DFT results

Ba3Y2Cu2PtO10 (space group C2/m); r²SCAN; hydrostatic pressure coefficient of the energy gap 2.0 meV/GPa; calculated band-gap deformation potential dE_g/d ln V -0.23 eV; calculated slope of the minimum direct gap vs. ln(V/V<sub>0</sub>) -0.05 eV; log-log slope of magnetic moment versus volume 0.06; modulus of hydrostatic compression 114 GPa
Tl2PdI2Br2 (space group Pmm2, No. 25); r2SCAN+rVV10; energy spacing of the two uppermost valence bands 0.21 eV